Relaxed structures from a DFT study of cleavage through a sheet of P on Si sites in the (001) plane of MoSi2 (I4/mmm); C11b structure, 2.44 P per nm² or 1 per 4 primitive cells of the plane, neutral cell, cut between atomic planes 1.33 Å apart, with Si outermost on both sides

They can include metastable forms, forms that only their symmetry keeps from distorting, and reference structures, such as a clean host or a free molecule. Many lattices were held, and may come from another functional. Learned potentials proposed many of the starting structures, and made any amorphous part.

A slab (12 Mo, 1 P and 23 Si atoms), relaxed in r2SCAN with the first 12 atoms held:
36
Lattice="6.4041 0 0 0 6.4041 0 0 0 22.9" pbc="T T F"
Si 1.602 1.6 10.159
Si 4.804 1.6 10.159
Si 1.602 4.802 10.159
Si 4.804 4.802 10.159
Mo 0.001 3.201 11.446
Mo 3.203 3.201 11.446
Mo 0.001 6.403 11.446
Mo 3.203 6.403 11.446
Si 1.602 1.6 12.734
Si 4.804 1.6 12.734
Si 1.602 4.802 12.734
Si 4.804 4.802 12.734
Si 0.001 6.403 6.35
Si 0.001 3.201 6.351
Si 3.203 3.201 6.351
Si 3.203 6.403 6.351
Mo 1.602 1.6 7.577
Mo 4.804 1.6 7.577
Mo 1.602 4.802 7.577
Mo 4.804 4.802 7.577
Si 0.001 3.201 8.841
Si 3.203 3.201 8.841
Si 0.001 6.403 8.84
Si 3.203 6.403 8.841
Si 0.001 3.201 14.039
Si 3.203 3.201 14.02
Si 0.001 6.403 14.03
Si 3.203 6.403 14.039
Mo 1.618 1.616 15.332
Mo 4.789 1.616 15.332
Mo 1.618 4.787 15.332
Mo 4.789 4.787 15.332
Si 0.001 3.201 16.547
P 3.203 3.201 16.492
Si 0.001 6.403 16.518
Si 3.203 6.403 16.547

A periodic cell of the crystal with a sheet of the guest (12 Mo, 1 P and 23 Si atoms), relaxed in r2SCAN with its height free:
36
Lattice="6.4041 0 0 0 6.4041 0 -1.601 -1.601 11.7036" pbc="T T T"
Si 0.017 0.017 0.675
Si 3.185 0.017 0.675
Si 0.017 3.185 0.675
Si 3.186 3.186 0.675
Mo 4.803 1.601 1.945
Mo 1.601 4.803 1.945
Mo 4.803 4.803 1.926
Mo 1.602 1.602 1.953
Si -0.005 -0.005 3.239
Si 3.206 -0.005 3.239
Si -0.005 3.206 3.239
Si 3.206 3.206 3.236
Si 1.601 1.601 4.565
Si 4.804 1.602 4.566
Si 1.602 4.804 4.566
Si 4.803 4.803 4.56
Mo 3.203 3.203 5.844
Mo -0.002 -0.002 5.855
Mo 3.204 -0.001 5.856
Mo -0.001 3.204 5.856
Si 1.599 1.599 7.136
Si 4.804 1.599 7.136
Si 1.599 4.804 7.136
Si 4.805 4.805 7.136
Si 3.202 3.202 8.42
Si 0 0 8.466
Si 3.202 0 8.47
Si 0 3.202 8.47
Mo 1.62 1.62 9.769
Mo 4.784 1.62 9.769
Mo 1.62 4.784 9.769
Mo 4.785 4.785 9.768
Si 0 0 11.028
Si 3.202 -0.001 11.045
Si -0.001 3.202 11.045
P 3.201 3.201 11.011
